{"compound": "[Zr(C6H4NO2)(OH)3(H2O)] in aqueous solution", "system": "distorted octahedral, singlet, ligand bound by 1 carboxyl O and 1 ring N; ligand, in any protonation state: picolinate", "method": "ωB97M-V/SMD//B3LYP-D4 with no outer waters", "E_HOMO [eV]": -10.053, "E(LUMO) (may correspond to a diffuse state) [eV]": 0.071, "implicit solvation energy [kJ mol⁻¹]": -155.4, "electric dipole moment [D]": 13.59}
{"compound": "aqueous [Co(C2H3O2)3(H2O)3]⁻", "system": "octahedral, quartet, ligand bound by 3 carboxyl O; ligand, in any protonation state: acetate", "method": "ωB97M-V/SMD//B3LYP-D4 with no outer waters", "E_HOMO [eV]": -9.360, "E(LUMO) (may correspond to a diffuse state) [eV]": 0.803, "implicit solvation energy [kJ mol⁻¹]": -258.4, "dipole moment relative to the centre of mass [D]": 2.96}
{"compound": "[Mg(H3SiO4)(OH)(H2O)4] in aqueous solution", "system": "octahedral, singlet, ligand bound by 1 O, protonated at O ×3; ligand, in any protonation state: silicate", "method": "ωB97M-V/SMD//B3LYP-D4 with no outer waters", "E_HOMO [eV]": -10.047, "E(LUMO) (may correspond to a diffuse state) [eV]": 0.470, "implicit solvation energy [kJ mol⁻¹]": -237.3, "electric dipole moment [D]": 17.40}
{"compound": "[Sn(C2H3O2)2(H2O)2] in aqueous solution", "system": "distorted seesaw, singlet, ligand bound by 2 carboxyl O; ligand, in any protonation state: acetate", "method": "ωB97M-V/SMD//B3LYP-D4 with no outer waters", "E_HOMO [eV]": -9.391, "E(LUMO) (may correspond to a diffuse state) [eV]": 0.759, "implicit solvation energy [kJ mol⁻¹]": -97.2, "electric dipole moment [D]": 7.84}